DFT results

Crystal	Case	Theory	Remark	Result
amorphous Al2O3 with 7.2 OH per nm²	reaction O-H* + MoO2Cl2 → O-MoO2Cl* + HCl at a full inhibitor layer of HCOOH (bound by HCOOH + OH* → CHO2* + H2O; 4.5 per nm²), 1.11 nm² cell	HSE06-D3(BJ)//r²SCAN+rVV10	not checked against measurements; one patch of a glass that a learned potential made; the slab has a lower form	reaction energy from the separated reactants to the adsorbed products 0.33 eV; net reaction energy with reactants and products at infinite separation 0.16 eV
reaction Ru(chd)(CO)* → Ru(chd)* + CO* on Ru(10-11)	chd: 1,3-cyclohexadiene	RPBE//rev-vdW-DF2	this method puts whole depositions too far uphill	reaction energy relative to isolated adsorbed species, without coadsorbate interactions -0.16 eV
amorphous SiO2 with 4.1 OH per nm²	reaction [CH3O3S]* + HfCp(NMe2)3 → NMe2* + [CH3O3S]Hf(C5H5)(NMe2)2 (HfCp(NMe2)3 = (cyclopentadienyl)tris(dimethylamido)hafnium) at a full inhibitor layer of methanesulfonic acid (bound by MeSO3H + OH* → CH3SO3* + H2O; 3.4 per nm²), 1.45 nm² cell	rev-vdW-DF2//r²SCAN+rVV10	not checked against measurements; one patch of a glass that a learned potential made; the slab has a lower form	reaction energy from the separated reactants to the adsorbed products -1.22 eV; net reaction energy with reactants and products at infinite separation -0.47 eV
bare copper(111)	reaction thiophene → C4H3S* + H* (by C-H scission), 0.88 nm² cell	RPBE//r²SCAN+rVV10	not checked against measurements	reaction energy before product desorption, relative to the separated reactants, with the surface annealed 1.03 eV
SiBrI* dissociation into SiI* and Br* on the Si-terminated C49-TiSi2(021) surface (a < c < b)	-	rev-vdW-DF2	not checked against measurements	reaction energy relative to isolated adsorbed species, without coadsorbate interactions -0.80 eV
surface reaction PO(ads) → O(ads) + P(ads) on Mo(321)	-	optB88-vdW//rev-vdW-DF2	not checked against measurements	reaction energy relative to isolated adsorbed species, without coadsorbate interactions -1.47 eV
a-HfO2 with an OH site density of 6.7 sites/nm²	reaction Hf(NEtMe)4 → HfC12H32N4(H)* (in which the surface's O-H bond parts, with what it took from the surface in brackets; Hf(NEtMe)4 = tetrakis(ethylmethylamido)hafnium) at a full inhibitor layer of butylphosphonic acid (bound by BuPO3H2 + OH* → PC4H10O3* + H2O; 3.3 per nm²), 1.19 nm² cell	ωB97M-V//r²SCAN+rVV10	not checked against measurements; one patch of a glass that a learned potential made	reaction energy from the separated reactants to the adsorbed products -0.14 eV
m-ZrO2(-111) hydroxylated with 4.5 bridging OH nm⁻²	reaction [C5H13O2Si]* + HfCl4 → Cl* + [C5H13O2Si]HfCl3* at a full inhibitor layer of trimethoxy(propyl)silane (bound by Si(nPr)(OMe)3 + H* → SiC5H13O2* + CH4O; 2.3 per nm²), less one molecule per cell,, 1.33 nm² cell	HSE06-D3(BJ)//r²SCAN+rVV10	not checked against measurements; other bonds change too	reaction energy from the separated reactants to the adsorbed products -1.35 eV
surface reaction SiSiSi_ads → Si2_ads + Si_ads on single-crystal Rh(211)	-	RPBE//rev-vdW-DF2	not checked against measurements; an adsorbate's atoms are at most weakly bonded to each other	reaction energy relative to isolated adsorbed species, without coadsorbate interactions -0.23 eV
H transfer from adsorbed CHCHCHCHCH to the Ni/Si-terminated NiSi(010) surface (unit cell with b < a < c) to give CHCHCHCCH* and H*	-	optB88-vdW//rev-vdW-DF2	not checked against measurements; the surface itself rearranges	reaction energy relative to isolated adsorbed species, without coadsorbate interactions 0.11 eV
Ir–F bond cleavage in adsorbed IrF on Ir(111), leaving Ir* and F*	-	r²SCAN+rVV10//rev-vdW-DF2	this method puts whole depositions too far uphill	reaction energy relative to isolated adsorbed species, without coadsorbate interactions 1.44 eV
reaction Si(CH3)(N(C(CH3)(NCH3))(CH3))* → SiN(C(CH3)(NCH3))(CH3)* + CH3* on Co(0001)	-	rev-vdW-DF2	not checked against measurements	reaction energy relative to isolated adsorbed species, without coadsorbate interactions 0.43 eV